Computed values

- Mo(110) surface with a 1/2 ML (2×1) oxygen overlayer in threefold sites, surface Mo atom (bonded to O and 10 Mo, and to O and Mo of the adsorbate; 1.3 Å below the adsorbate-free surface's top heavy atom) beside intact adsorbed MoO2Cl2, at a coverage of 0.89/nm²: RPBE ΔSCF on r2SCAN+rVV10 geometries (remark: its lab check passed, but had no case like this; partly dissociated, with a bond stretched by over 18%) Mo 3d5/2 core-level binding energy relative to EF (calibrated against one experimental peak) 227.92 eV, EB(Mo 3d5/2) − EB(substrate Mo 3d5/2) 0.02 eV